First-principles data

crystal & space group & case & functional & remark & result \\
\hline
tetragonal Nb₄N₃ & I4/mmm, No. 139 & Mg dissolved, chemical-potential range limited by precipitation of the pure elements or by vacancies forming spontaneously, without other compounds as competing phases & PBEsol on r²SCAN geometries & not checked against measurements & equilibrium activation energy of diffusion as an interstitial, from its most stable site (Nb-rich) 8.95 eV; equilibrium activation energy of diffusion as an interstitial, from its most stable site (N-rich) 10.99 eV \\
neighbouring Nb_Mo + C_S defect pair in a free-standing 2H-MoS₂ monolayer & - & - & rev-vdW-DF2 & such values missed their lab check & transition level above valence band (-1/-2) 2.30 eV; transition level below conduction band (-1/-2) -0.58 eV; transition level relative to the vacuum level (-1/-2) -3.86 eV \\
a-InZnO (In:Zn = 1:5) & - & In atom (bonded to 5 O; 2.84 Å from the defect) at an O vacancy holding one H (charge +1; as H on metal; the missing O was bonded to 2 In and 2 Zn; nearest metals Zn at 2.0 Å, In at 2.2 Å, Zn at 2.3 Å, In at 2.4 Å and In at 2.8 Å) & DFT (r2SCAN) & not checked against measurements; a learned potential made the glass; without the cell's charged background, about 0.2 eV higher per unit of positive charge; with the core hole its sign may differ & initial-state In 1s binding-energy shift (relative to its element's mean in the defect-free film) 0.29 eV; initial-state In 1s binding-energy shift (relative to the same atom without the defect) 0.15 eV \\
bare β-Si3N4(0001) & - & O atom (in C12H9Co2O6; bonded to C; one of 3 alike) of reacted dicobalt hexacarbonyl tert-butylacetylene (split into C12H9Co2O6 (on N and Si) and H (on N)), coverage 0.67 per nm² & r²SCAN on r²SCAN+rVV10 geometries & the surface is metastable, as it has a lower form; other products may be lower; less sure, as electrons probably drifted into a level that the hole pulls down & Bader charge of O (with the core hole, counting its charge) -0.69 e; adsorbate's gain of Bader electrons with the core hole (which overstates the charge transfer) 0.25 \\
Si-I & - & Pt on a lattice site adjacent to Sn on a lattice site (Pt_Si–Sn_Si), charge +1, spin 1/2, about Cs symmetry, nucleus: Si with 4 Si at 2.35 to 2.36 Å, 3.77 Å from the atom with the most spin & PBEsol on HSE06 geometries & the isotropic part lacks core polarization & isotropic ²⁹Si hyperfine coupling a -8.63 MHz; axial ²⁹Si hyperfine coupling b (A∥ = a + 2b) -2.63 MHz \\
amorphous Y2Si2O7 & - & reaction Si-O + NH3 → Si-NH2 + H-O of one molecule with one Si-O bond, at one 1.64 Å bond picked as typical, with the attacked Si bonded to 4 O, and the leaving O to 2 Si and 1 Y at angles of 101° and 121° to the bond & r²SCAN+rVV10 & this method missed its lab check on reaction energies; a learned potential made the glass; other bonds change too; the search is unsure in glasses with a metal; includes a lasting rearrangement of the glass & free energy of reaction (each gas at 1 bar, 25 °C) 2.03 eV; free energy of reaction (each gas at 1 bar, 400 °C) 2.70 eV; free energy of reaction (each gas at 1 bar, 900 °C) 3.56 eV \\
aqueous cleavage of the Si-P bond of SiH2(OH)-PH2 (a cluster model of phosphorus-doped silicon) by acid hydrolysis with H3O⁺ & - & adduct-free direct pathway, 1 M etchant, 3 added explicit waters & r²SCAN-D4/SMD//B3LYP-D4 & this method missed its lab check; probably too high, as the hydronium must stay beside the bond & Gibbs energy barrier at 25 °C (largest rise from the reactants or any minimum reached first) 63.2 kJ/mol; log10 of the Eyring rate per bond in s⁻¹ (25 °C, 1 mol/L of etchant) 1.7 \\
gas-phase dissociation Y(vinyl)3 → Y(vinyl)2 + C2H3 & - & - & PBE0-D3(BJ)//ωB97X-D3(BJ) & not checked against measurements & bond dissociation energy at 0 K 3.36 eV \\
Ga₂O₃ with an amorphous structure & - & O atom (bonded to 3 Ga; 2.85 Å from the defect) at interstitial H (charge -1; as H on metal; nearest metals Ga at 1.6 Å, Ga at 1.8 Å, Ga at 2.8 Å, Ga at 2.8 Å and Ga at 3.0 Å) & DFT (r2SCAN) & not checked against measurements; a learned potential made the glass; usually not the lowest form at this charge; includes a lasting rearrangement of the glass; without the cell's charged background, about 0.2 eV higher per unit of positive charge; with the core hole its sign may differ & initial-state O 1s binding-energy shift (relative to its element's mean in the defect-free film) 0.20 eV; initial-state O 1s binding-energy shift (relative to the same atom without the defect) 0.09 eV \\
BN & F-43m & interstitial Ag, in the lowest form on its migration path & hybrid DFT (HSE06) & not checked against measurements & lowest principal value of the elastic dipole (positive if it expands the crystal) (charge +1, Fermi level at the valence band top) 45.3 eV; middle principal value of the elastic dipole (positive if it expands the crystal) (charge +1, Fermi level at the valence band top) 59.7 eV; highest principal value of the elastic dipole (positive if it expands the crystal) (charge +1, Fermi level at the valence band top) 59.7 eV \\
pristine RuAl(110) & - & ordered monolayer of the amine C6H7N (R-NH2 → RNH2*, R = phenyl), molecules packed at 3.19 per nm², 2 to a cell & BEEF-vdW on rev-vdW-DF2 geometries & not checked against measurements; r2SCAN+rVV10's magnetism here may be an artefact; a ring has leant over, and binds through its carbons & reaction energy per molecule (from the uncoated surface and the gas, negative if favourable) -0.70 eV \\
Cl diffusion along the coincidence interface of Ir(111) with N-terminated TiN(111) & - & matched at 16:13 surface cells, rotated by 13.9°, TiN strained by 0.8% and 0.8% & RPBE & the same calculation in r2SCAN missed its lab check; an idealized interface & energy of the substitutional Cl above the most stable state of Cl there 0.00 eV; energy of the pair of substitutional Cl and a vacancy on Ir sites above the most stable state of Cl there 0.68 eV; energy of the Cl interstitial or interstitialcy above the most stable state of Cl there 1.00 eV \\
CH₃CCHC* → CH₂CCHC* + H* on the Al-terminated Ni₂Al₃(10-11) surface & - & - & RPBE//rev-vdW-DF2 & - & activation barrier from the adsorbed reactant 1.27 eV \\
the gas-phase protolysis SiBr(OH)3 + H2O → Si(OH)4 + HBr & - & - & ωB97M-V//ωB97X-D3(BJ) & this method missed its lab check on activation energies & activation enthalpy at 298 K (from separated reactants, singlet path) 41.5 kJ/mol \\
HCl-mediated Al–O bond scission in [Al(OH)₃–OSi(OH)₃]⁻ (Al silicate cluster model) in water & - & 3 additional explicit water molecules, 1 M preassociated etchant, incoming ligand binds to the metal first & PBE0-D3(BJ)/SMD//B3LYP-D4 & this method missed its lab check; includes the metal's uptake of water; the metal may hold too few waters; forms with a further bridge, which can be much lower, were left out & Gibbs energy of the first transition state relative to the separated reactants (Al-Cl forms and H transfer, 25 °C) 10.3 kJ/mol \\
rutile MgF2 & P42/mnm & interstitial Ag & DD-RSH-CAM & a lower state may be missing; the guest may have taken a host atom's site; this method missed its lab check on levels & zero phonon line (electron capture at charge +2) 8.99 eV; relaxation energy (electron capture at charge +2) 2.17 eV; mean phonon energy (electron capture at charge +2) 61 meV; lower bound on the Huang Rhys factor (electron capture at charge +2) 35.4; classical barrier to nonradiative capture (electron capture at charge +2) 5.37 eV; emission peak if radiative (electron capture at charge +2) 6.82 eV \\